With DFT-r2SCAN, we obtain for L12 SnPt3 (space group Pm-3m) a bulk modulus of 223 GPa. With DFT-r2SCAN, we obtain for Zr3NiO (space group Cmcm) (+1% biaxial strain in the (001) plane) a lattice constant a of 3.368 Å, a lattice constant b of 11.05 Å, a lattice constant c of 8.725 Å, a density of 7.122 g/cm³, a mean distance to the nearest neighbour of 2.375 Å and a shortest distance from Ni to its first shell of neighbours of 2.659 Å. With DFT-PBEsol, we obtain for PtSn2HfS8 (space group C2/m) a lowest optical phonon at the zone centre (negative if imaginary) of -67.90 cm⁻¹. Calculations on Zr2PbBaO6 (space group Imm2) with DFT-HSE06 yield a theoretical band gap of 4.77 eV. Calculations on MgSr2B2S6 (space group C2/m) with PET-MAD-S 1.6 (machine-learned potential) yield a formation energy of -1.45 eV per atom. Calculations on MoZrS4 (space group Pm) (+3% biaxial strain in the (001) plane, other dimensions held) with HSE06+D3(BJ) yield a theoretical band gap of 0.00 eV. Calculations on RuLaNAs (space group P4/nmm) with optB86b-vdW yield a volume of 17.3 Å³ per atom. Calculations on AgNa2Cl3 (space group Immm) (+2% biaxial strain in the (001) plane) with DFT-HSE06 yield a theoretical band gap of 4.01 eV. With vdW-DF, we obtain for In2AlGaS4 (space group I-42m) a formation energy of -0.92 eV per atom. With DFT-r2SCAN, we obtain for CdZnSSe (space group Cm) (+1% biaxial strain in the (001) plane, other dimensions held) a lowest optical phonon at the zone centre (negative if imaginary) of 43.47 cm⁻¹, a mean electronic relative permittivity of 5.903 and a long-wavelength refractive index (mean over directions) of 2.430. Calculations on BaPdCuGa (space group R3m) with PET-MAD-S 1.6 (machine-learned potential) yield a formation energy of -0.50 eV per atom. Calculations on GaCaSi (space group Pmmm) (on the lattice of SrGaSi) with DFT-HSE06 yield a density of states within about 0.2 eV of the Fermi level of 0.303 states/eV per atom.